Computed values

- Ga2O3 in the amorphous phase, Ga atom (neighbours O at 1.81, 1.83, 1.90 and 1.90 Å; nearest metal Ga at 3.02 Å; 4.14 Å from the defect) at interstitial H (charge 0; as H on metal; nearest metals Ga at 1.8 Å, Ga at 1.9 Å, Ga at 2.4 Å, Ga at 2.9 Å and Ga at 3.0 Å): LAK on r2SCAN geometries (remark: a learned potential made the glass; the structure isn't a minimum in HSE06; the isotropic part lacks core polarization; this form is never the stable one in HSE06) ⁶⁹Ga isotropic hyperfine coupling constant 27.8 MHz, ⁶⁹Ga principal hyperfine coupling (smallest in magnitude) 24.6 MHz, intermediate-magnitude principal value of the ⁶⁹Ga hyperfine tensor 24.8 MHz, largest-magnitude ⁶⁹Ga A-tensor principal component 34.0 MHz
- amorphous Ga-Zn-O with Ga:Zn = 1:1, Ga atom (neighbours O at 1.85, 1.85 and 1.85 Å; nearest metal Zn at 3.01 Å; 2.0 Å from the defect) with the most spin in its sphere at an O vacancy (charge +1; the missing O was bonded to 3 Ga; nearest metals Ga at 1.8 Å, Ga at 2.0 Å, Ga at 2.1 Å, Zn at 3.3 Å and Zn at 3.6 Å): HSE06 on r2SCAN geometries (remark: not checked against measurements; a learned potential made the glass; this method's Ga and In couplings were 30 to 70% too small in two measured radicals; the isotropic part lacks core polarization; this form is never the stable one in HSE06) ⁶⁹Ga isotropic hyperfine coupling constant 2107 MHz, ⁶⁹Ga principal hyperfine coupling (smallest in magnitude) 2032 MHz, intermediate-magnitude principal value of the ⁶⁹Ga hyperfine tensor 2033 MHz, largest-magnitude ⁶⁹Ga A-tensor principal component 2256 MHz
- amorphous Ga-Zn-O with Ga:Zn = 5:1, Ga atom (neighbours O at 1.83, 1.85 and 1.95 Å; nearest metal Ga at 3.02 Å; 1.55 Å from the defect) with the most spin in its sphere at an O vacancy (charge +1; the missing O was bonded to 3 Ga and 1 Zn; nearest metals Ga at 1.6 Å, Zn at 2.2 Å, Ga at 2.5 Å, Ga at 2.5 Å and Ga at 3.2 Å): LAK on r2SCAN geometries (remark: not checked against measurements; a learned potential made the glass; the isotropic part lacks core polarization; this form is never the stable one in HSE06) ⁶⁹Ga isotropic hyperfine coupling constant 3530 MHz, ⁶⁹Ga principal hyperfine coupling (smallest in magnitude) 3448 MHz, intermediate-magnitude principal value of the ⁶⁹Ga hyperfine tensor 3448 MHz, largest-magnitude ⁶⁹Ga A-tensor principal component 3693 MHz
- amorphous Ga-Zn-O with Ga:Zn = 2:1, Ga atom (neighbours O at 1.83, 1.86 and 1.88 Å; nearest metal Ga at 3.12 Å; 1.86 Å from the defect) with the most spin in its sphere at an O vacancy (charge +1; the missing O was bonded to 3 Ga; nearest metals Ga at 1.9 Å, Ga at 2.1 Å, Ga at 2.4 Å, Ga at 2.8 Å and Zn at 3.1 Å): HSE06 on r2SCAN geometries (remark: not checked against measurements; a learned potential made the glass; this method's Ga and In couplings were 30 to 70% too small in two measured radicals; the isotropic part lacks core polarization; this form is never the stable one in HSE06) ⁶⁹Ga isotropic hyperfine coupling constant 1864 MHz, ⁶⁹Ga principal hyperfine coupling (smallest in magnitude) 1799 MHz, intermediate-magnitude principal value of the ⁶⁹Ga hyperfine tensor 1799 MHz, largest-magnitude ⁶⁹Ga A-tensor principal component 1993 MHz
- InGaZnO4 in the amorphous phase, Ga atom (neighbours O at 1.82, 1.85, 1.87 and 1.91 Å; nearest metal Ga at 3.04 Å; 4.22 Å from the defect) at an O vacancy (charge +1; the missing O was bonded to 1 In and 2 Ga; nearest metals Ga at 2.2 Å, In at 2.3 Å, Ga at 2.9 Å, In at 2.9 Å and Zn at 3.6 Å): r²SCAN (remark: not checked against measurements; a learned potential made the glass; this method's Ga and In couplings were 30 to 70% too small in two measured radicals; the isotropic part lacks core polarization; this form is never the stable one in HSE06) ⁶⁹Ga isotropic hyperfine coupling constant 57.0 MHz, ⁶⁹Ga principal hyperfine coupling (smallest in magnitude) 54.0 MHz, intermediate-magnitude principal value of the ⁶⁹Ga hyperfine tensor 54.3 MHz, largest-magnitude ⁶⁹Ga A-tensor principal component 62.9 MHz